Computed values

Q: What does revTPSS give for GeHf₂O₁₆SiTi₄ in I222 (remark: doubtful: it includes the strain energy of another functional's geometry)?
A: The energy of mixing from HfTi2GeO8 and HfTi2SiO8 in the C222 structure is -0.162 meV/atom.